First-principles data

We ran HSE06+D3 on C16H12N8Se2 in P-1 (at a pressure of 3 GPa) and found that its computed band gap is 2.7 eV.
When As1 Cu3 S2 Se2 in Fmm2 (+2.4% equibiaxial strain in (100)) is calculated with HSE06 hybrid DFT, the computed band gap is 0.0 eV.
We ran r2SCAN meta-GGA on Mo3 Nb5 in P4/mmm (-2.4% uniaxial deformation along [001]) and found that its computed band gap is 0.0 eV.
When Al4 As2 Ga1 Sb3 in I-4m2 (-1.5% equibiaxial strain in (001)) is calculated with HSE06 hybrid DFT, the computed band gap is 1.6 eV.
We ran rev-vdW-DF2 on Bi2 Se6 Sr3 in R-3m (+2.4% uniaxial deformation along [1-100]) and found that its computed band gap is 0.5 eV.
When Al2 Cr1 Mn1 Pt4 in P4/mmm is calculated with WC (remark: not the ground state), the computed band gap is 0.0 eV.
We ran DFT (PBEsol) on Al1 Ba1 La1 O4 in I4mm and found that its computed band gap is 2.7 eV.
We ran HSE06 hybrid DFT on Br3 In1 K1 in R3 and found that its computed band gap is 2.4 eV.
We ran HSEsol+SOC on Ag5 O4 P1 Te1 in P4/nmm and found that its computed band gap is 1.4 eV.
When Sn3SbO4F3 in R3 (on the lattice of Sn3AsO4F3) is calculated with SCAN+rVV10, the computed band gap is 2.9 eV.
When Co1 Fe1 Ni6 in Cmcm (+1% equibiaxial strain in (010), other strain components zero) is calculated with HSE06 hybrid DFT, the computed band gap is 0.0 eV.
We ran HISS on Co8 Mo1 Nb2 Ta1 in P3m1 (at a pressure of 5 GPa) (remark: doubtful: the cell isn't fully relaxed) and found that its computed band gap is 0.0 eV.
We ran HSEsol on Cd3 Hg2 Se6 Zn1 in P3m1 and found that its computed band gap is 0.6 eV.
We ran r²SCAN0 on Ag1 Cu1 Ga1 In1 Se4 in I-4 (+1% equibiaxial strain in (100)) and found that its computed band gap is 1.9 eV.
When Co3 Mn5 Ta3 Zn1 in P3m1 is calculated with HSE12s, the computed band gap is 0.0 eV.
We ran revPBE0 on H2 I1 Li1 in P21/m (+1.5% equibiaxial strain in (001)) and found that its computed band gap is 6.7 eV.